Task: estimate the SevenNet-l3i5 (machine-learned potential) result for PbSi₂CGe₂ in Imm2.
Answer: lowest ω_opt(Γ) (< 0 if imaginary) 70.85 1/cm

Task: estimate the rVV10 result for InSbSe3 in R3m (+0.75% biaxial strain in the (0001) plane).
Answer: lowest ω_opt(Γ) (< 0 if imaginary) 43.49 1/cm

Q: What does PET-OMAD-S+D3(BJ) (machine-learned potential) give for Cd₂ZnI₆ in P3̄m1?
A: The lowest ω_opt(Γ) (< 0 if imaginary) is 17.76 1/cm.

Q: What does PET-MAD-S 1.6 (machine-learned potential) give for Hf3NbTi2C6 in C2/m?
A: The lowest ω_opt(Γ) (< 0 if imaginary) is 111.0 1/cm.

Q: What does GFN1-xTB (tight binding) give for In3GaNAs3 in Pmm2?
A: The lowest ω_opt(Γ) (< 0 if imaginary) is -27.58 1/cm.

Q: What does PBE+D3(BJ) give for Sb₂Te₃ in R3̄m (at p = 4 GPa)?
A: The lowest ω_opt(Γ) (< 0 if imaginary) is 61.45 1/cm.

Task: estimate the SevenNet-0 (machine-learned potential) result for InSc₂BN₄ in Cm.
Answer: lowest ω_opt(Γ) (< 0 if imaginary) 90.21 1/cm

Task: estimate the MACE-MPA-0 (machine-learned potential) result for ThAu in Cmcm.
Answer: lowest ω_opt(Γ) (< 0 if imaginary) 47.96 1/cm